Within HISS, ordered AlP0.6As0.4 (space group Cm) is found to have a calculated smallest direct gap of 2.776 eV and a hole mass (harmonic mean over directions) of 0.321 m_e.
The (100) facet of Nb7Ti (space group I4/mmm) (4.6 Å film) was studied in r2SCAN+SOC (remark: doubtful), where its density of states within about 0.2 eV of the Fermi level equals 1.255 states/eV per atom.
Au2Sn3 (space group R-3c) was studied in HSE06 (remark: doubtful: it includes the strain energy of another functional's geometry), where its formation energy equals -0.05 eV per atom.
Within r²SCAN, Ni2Zn10Ag15Au6 (space group C2/m) (middle pair) is found to have a density of states within about 0.4 eV of the Fermi level of 0.327 states/eV per atom.
Within r2SCAN+rVV10, the (100) facet of CdPb3S4 (space group Imm2) (4.1 Å film) is found to have an electron affinity of 2.72 eV.
Within PET-OMAD-S (machine-learned potential), a neutral missing titanium atom (14-fold site) in Al2Ti6P (space group P-62m) (54-atom cell, from the pure elements) is found to have a formation energy of 2.47 eV.
A neutral missing lead atom (next to 3 S and 3 Se) in ordered PbS0.5Se0.25Te0.25 (space group P-1) (32-atom cell, from the pure elements) was studied in HSE06 (remark: doubtful: it includes the strain energy of another functional's geometry), where its formation energy equals 2.60 eV.
Within r²SCAN, oxygen-site sulfur (next to 2 Ir and 1 Mg) in IrMgO4 (space group Pnc2) (1 in 16) is found to have a density of states within about 0.4 eV of the Fermi level of 0.639 states/eV per atom.
Within r²SCAN, a neutral missing gadolinium atom in SnGdO (space group P4/nmm) (24-atom cell) is found to have a spin polarisation near the Fermi level of -2.80 %, a net spin moment of the cell of 48.3 μB and a largest spin moment on one atom of 6.748 μB.
Within r²SCAN, Ni2PdPtFe2 (space group P4/mmm) is found to have a volume of 12.7 Å³ per atom.
Within GGA-PBEsol, strontium-site calcium (3-fold site) in SnPt2Sr5 (space group I4/mcm) (10% Ca) is found to have a density of states within about 0.4 eV of the Fermi level of 0.539 states/eV per atom.
Within HSE06, Co2YBGe (space group I4mm) is found to have a density of states within about 0.2 eV of the Fermi level of 0.329 states/eV per atom.
Within GGA-PBEsol, Hf2ZrNbN4 (space group R-3m) is found to have a bulk modulus of 288 GPa.
Within r²SCAN, Al2InSc4N7 (space group R-3m) is found to have a calculated widest gap near the Fermi level of 1.123 eV and a calculated gap between filled and empty levels of 1.123 eV.
Within GGA-PBEsol, the (110) facet of YB6 (yttrium hexaboride) (space group Pm-3m) (8.6 Å film) is found to have a surface energy of 2.93 J/m².
Within GGA-PBEsol, the (11-20) facet of AlIn3N3P (space group P3m1) (5.3 Å film) is found to have an electron affinity of 4.55 eV.
Within r2SCAN+rVV10, a 2D sheet of Sb2S3 (antimony trisulfide) (space group P21/m) (3 layers) is found to have a calculated band gap of 1.24 eV. Measurements on bulk Sb2S3 (Pnma) find a band gap of 1.63 eV (300 K, direct).
Within HSE06, manganese-site chromium in MnPbNa2Cl6 (space group R3) (1 in 4) (remark: doubtful) is found to have a calculated widest gap near the Fermi level of 2.289 eV and a calculated gap between filled and empty levels of 2.289 eV.
The (110) surface of Y5RhAu4 (space group P4/mmm) (9.9 Å film) was studied in r2SCAN+D3(BJ)+SOC (remark: doubtful: it includes the strain energy of another functional's geometry), where its surface energy equals 1.32 J/m².
A (0001)-cut slab of W3Nb4 (about 13 Å thick ({111} on the underlying cubic axes)) was studied in GGA-PBEsol, where its lattice constant a equals 4.541 Å, its mean distance to the nearest neighbour equals 2.667 Å and its height between the outermost atoms equals 11.38 Å.
Cd substituting for K in KNbO3 (space group Amm2) (1 in 6) was studied in r2SCAN+rVV10, where its substitution energy equals 3.34 eV.
Within HSE06, a neutral indium antisite on the sulfur site in InSc3S (space group Pm-3m) (40-atom cell, from the pure elements) (remark: doubtful: it includes the strain energy of another functional's geometry) is found to have a formation energy of 6.69 eV.
Within PBEsol+DMFT, Mn2SSe2 (space group R-3m) is found to have a calculated band gap of 0.00 eV.
Within AM05, β′-Mg9Si5 is found to have a density of states within about 0.4 eV of the Fermi level of 0.134 states/eV per atom.
Within HSE06, Ba8N4BrClI2 (space group P2/m) is found to have a formation energy of -1.27 eV per atom.
A 2D sheet of ordered W0.4Mo0.6S0.4Se1.6 was studied in r²SCAN, where its ionization potential equals 5.56 eV.
A neutral Pt vacancy (site 3 of 4) in Mg2Pt9Sn (space group P4/mmm) (24-atom cell) was studied in r²SCAN, where its density of states within about 0.4 eV of the Fermi level equals 0.671 states/eV per atom.
CoFe3 (space group I4/mmm) was studied in r²SCAN, where its density of states within about 0.4 eV of the Fermi level equals 0.424 states/eV per atom, its spin polarisation near the Fermi level equals -37.09 % and its largest spin moment on one atom equals 2.761 μB.
Within r2SCAN+SOC, TlSe-type InKS2 is found to have a calculated smallest direct gap of 2.725 eV.
Within r2SCAN+D3(BJ)-ATM, the (100) facet of TaTi2Ge2 (space group P4/mbm) (6.8 Å film) is found to have a calculated band gap of 0.00 eV.
Within r²SCAN, a 2D sheet of ordered SnS1.5Te0.5 (space group Pmc21) (2 layers) (remark: doubtful) is found to have a work function of 5.83 eV.
Mercury-site thallium in HgMg2Se3 (space group Cc) (1 in 6) was studied in PBEsol+D3, where its calculated widest gap near the Fermi level equals 0.951 eV and its calculated gap between filled and empty levels equals 0.000 eV.